Formula, System, Theory, Remark, Molecular adsorption energy (negative if bound) [eV]
a-InGaZnO₄ with an OH site density of 6.9 sites/nm², "tricarbonyl(trimethylenemethane)ruthenium adsorbed on a full inhibitor layer of butanethiol (bound by BuSH + OH* → C4H9S* + H2O; 5.2 per nm²), surface cell area 1.16 nm²", optB88-vdW//r²SCAN+rVV10, not checked against measurements; one patch of a glass that a learned potential made; the slab has a lower form, -0.74
a-Ta₂O₅ with an OH site density of 4.7 sites/nm², "dicarbonyl(cyclopentadienyl)(ethyl)ruthenium adsorbed, surface cell area 1.27 nm²", optB88-vdW//r²SCAN+rVV10, not checked against measurements; one patch of a glass that a learned potential made; the slab has a lower form, -1.30
a-Si₃N₄ surface bearing 4.3 NH₂ groups and 4.3 NH groups per nm², "tetrakis(dimethylamido)zirconium adsorbed, surface cell area 1.16 nm²", r²SCAN+rVV10, not checked against measurements; one patch of a glass that a learned potential made; the slab has a lower form, -1.21
a-Al₂O₃ with an OH site density of 7.2 sites/nm², "MoO2Cl2 adsorbed on a full inhibitor layer of hexafluoroacetylacetone (enol) (bound by Hhfac + OH* → C5HO2F6* + H2O; 2.7 per nm²), surface cell area 1.11 nm²", HSE06-D3(BJ)//r²SCAN+rVV10, not checked against measurements; one patch of a glass that a learned potential made; the slab has a lower form, -0.45